Ru4Ge3Si3 (C2), neutral Si-on-Ru antisite (site 3 of 5), 40-atom cell, from the pure elements | r2SCAN+D3(BJ)-ATM (remark: doubtful: it includes the strain energy of another functional's geometry) | formation energy 3.60 eV
MoCo2 (Cmcm), (001) surface plane, 6.1 Å film | WC | density of states within about 0.2 eV of the Fermi level 1.323 states/eV per atom | spin polarisation near the Fermi level -17.16 % | largest spin moment on one atom 0.903 μB
V6SnGe (Pm-3), neutral vacant germanium site (Va_{Ge}), 32-atom cell, from the pure elements | DFT (r2SCAN) | formation energy 5.24 eV
ZrPtS3Te (P3m1) | vdW-DF-cx | theoretical gap between filled and empty levels 0.093 eV
PbSn2SSe2 (I4/mmm), (110) surface plane, 11.8 Å film | DFT-LDA | ionization energy 4.32 eV
YGaI4 (C2/m) | r2SCAN+rVV10 | lattice constant a 15.62 Å | lattice constant b 4.401 Å | lattice constant c 7.963 Å
Cd4HgTe5 (Cm), (010) surface plane, 4.6 Å film | DFT (r2SCAN) | electron affinity 3.38 eV
CdHg2SeTe2 (Imm2), (100) surface plane, 4.5 Å film | DFT (r2SCAN) | surface energy 0.17 J/m2
Ge2S3Se (Cm), iodine substituting for selenium (ISe), 1 in 6 | DFT (r2SCAN) (remark: doubtful: it includes the strain energy of another functional's geometry) | substitution energy 0.94 eV
Hf5RhSb2 (I4/mcm), (101) surface, 9.8 Å film | DFT (PBEsol) | density of states within about 0.2 eV of the Fermi level 1.007 states/eV per atom
NbIr8 (I4/mmm), neutral niobium-on-iridium antisite defect (NbIr) (next to 11 Ir and 1 Nb), 27-atom cell | hybrid DFT (HSE06) | density of states within about 0.4 eV of the Fermi level 0.691 states/eV per atom
TaVAl6 (P4/mmm), zirconium substituting for tantalum (Zr_{Ta}), 1 in 4 | DFT (PBEsol) | density of states within about 0.4 eV of the Fermi level 0.278 states/eV per atom
Ag5RhCo6Al4 (Fmm2) | DFT (r2SCAN) (remark: doubtful: it relaxed to a cell whose proportions differ from the given one's by over 8%) | net magnetic moment 0.60 μB/atom
CoNi8 (I4/mmm), copper substituting for nickel (CuNi) (next to 1 Co and 11 Ni), 1 in 24 | DFT (r2SCAN) | lattice constant a 7.382 Å | lattice constant c 3.494 Å | mean distance from the doped site to its 12 nearest neighbours 2.480 Å | change in volume per atom 0.325 %
BaAu2SnSb (I-4m2) | PET-OMAD-S (machine-learned potential) | formation energy -0.58 eV/atom
PtTe5 (P2/m), (100) surface plane, 5.1 Å film | DFT (PBEsol) | work function 4.92 eV